Simulation summary

Calculations on spinel Y2CdSe4 with DFT (PBEsol) yield an electron effective mass m* of 0.14 m₀.
Calculations on CaCu5 [P6/mmm] (+0.5% isotropic strain within the (0001) plane) with DFT (PBEsol) (remark: doubtful) yield an E_strain of 0.246 meV per atom.
Calculations on SnGe4SeTe4 [Cm] ((100)-plane biaxial strain: -3%, cell clamped out of plane) with r2SCAN+rVV10 (remark: doubtful: the gap is so narrow that the bands may be inverted) yield an orientationally averaged effective hole mass (harmonic average) of 0.065 m₀.
With DFT (PBEsol), we obtain for CaRuO3 [Cmcm] a bulk elastic modulus of 178 GPa.